First-principles data

BEEF-vdW on rev-vdW-DF2 geometries predicts that an ordered monolayer of the sulfonic acid C10H5F17O3S (R-SO3H → RSO3* + H*, R = 1H,1H,2H,2H-perfluorodecyl, H* on a surface anion) on bare (0001) surface of α-Al2O3 (remark: not checked against measurements; a small difference, which magnifies errors) has a reaction energy per additional molecule as coverage goes from 2.56 to 3.41 nm⁻² (negative if favourable) of -3.1 eV.
HSE06-D3(BJ)//r2SCAN+rVV10 gives an inhibitor layer of imidazole (bound by imidazole + OH* → C3H3N2* + H2O) on a-HfO2 slab with 6.7 surface OH per nm² (lateral cell area: 1.19 nm²) (remark: r2SCAN+rVV10 missed its lab check on layers' densities and losses; one patch of a glass that a learned potential made) a coverage-dependent reaction energy per added molecule (0 to 0.8 molecules per nm²) of -0.10 eV, a coverage-dependent reaction energy per added molecule (0.8 to 1.7 molecules per nm²) of 0.38 eV and a coverage-dependent reaction energy per added molecule (1.7 to 2.5 molecules per nm²) of -0.07 eV.
r2SCAN+rVV10 on rev-vdW-DF2 geometries predicts that an ordered monolayer of the alkyne C6H10 (R-C≡CH → RCC* + ½ H2, R = butyl) on adsorbate-free Cu(100) surface (remark: not checked against measurements; a small difference, which magnifies errors) has a reaction energy per additional molecule as coverage goes from 3.94 to 4.51 nm⁻² (negative if favourable) of -1.4 eV and a reaction energy per additional molecule as coverage goes from 4.51 to 5.26 nm⁻² (negative if favourable) of -1.1 eV.
BEEF-vdW on rev-vdW-DF2 geometries predicts that an ordered monolayer of the phosphonic acid C11H25O3P (R-PO(OH)2 → RPO3H* + ½ H2, R = undecyl) on bare Mo(110) (remark: not checked against measurements; a small difference, which magnifies errors) has a reaction energy per additional molecule as coverage goes from 3.58 to 4.09 nm⁻² (negative if favourable) of -4.4 eV and a reaction energy per additional molecule as coverage goes from 4.09 to 4.77 nm⁻² (negative if favourable) of -3.5 eV.
rev-vdW-DF2 gives an ordered monolayer of the silanetriol C6H8O3Si (O-H* + R-Si(OH)3 → O-Si(OH)2R* + H2O, R = phenyl) on α-quartz SiO2(0001) with 9.7 geminal silanols per nm² (remark: not checked against measurements; the silanes aren't cross-linked; a small difference, which magnifies errors; at one density or more, includes a rearrangement of the surface) a reaction energy per additional molecule as coverage goes from 3.25 to 4.87 nm⁻² (negative if favourable) of -1.0 eV.